First-principles data

| Compound | Space group | Case | Method | Result |
|---|---|---|---|---|
| Zn3S2Se | P-4m2 | - | DFT (PBEsol) | heat of formation -0.76 eV per atom |
| Co5GaAs | P4/mmm | - | AM05+SOC | net magnetization 0.57 Bohr magnetons per atom |
| CaSnCl₄ | #12 | in the CaSnBr₄ lattice | TASK | hole conductivity effective mass (directional harmonic mean) 1.842 m_e |
| Li3Zn | Fm-3m | - | PET-OMAD-S (machine-learned potential) | G_Hill 8.67 GPa; isotropic Young's modulus in the Voigt–Reuss–Hill (VRH) scheme 23.33 GPa; elastic modulus C11 27.76 GPa; elastic modulus C12 23.83 GPa; elastic modulus C44 20.43 GPa; Voigt-Reuss-Hill Poisson ratio ν_VRH 0.345 |